Q: What does GGA-PBEsol give for Mg2CuF8 (space group C2/m, monoclinic) (remark: doubtful: the gap is so narrow that the bands may be crossed or inverted)?
A: The calculated energy gap is 0.03 eV.